Calculated properties

clean Mo(110) surface, intact adsorbed CO, coverage 0.89 per nm² by r2SCAN on r2SCAN+rVV10 geometries → work function with the adsorbate 4.72 eV
clean RuAl(110), intact adsorbed HNEtMe, coverage 1.00 per nm² by r2SCAN on r2SCAN+rVV10 geometries → work function with the adsorbate 3.60 eV
clean Rh(111) surface, intact adsorbed H2Se, coverage 1.01 per nm² by r2SCAN on r2SCAN+rVV10 geometries (remark: at best metastable, as a reacted form is lower) → work function with the adsorbate 4.46 eV
Ru(0001)-p(2×2)-O (θ = 1/4, hcp sites), adsorbed atomic H, coverage 0.99 per nm² by r2SCAN on r2SCAN+rVV10 geometries → work function with the adsorbate 5.24 eV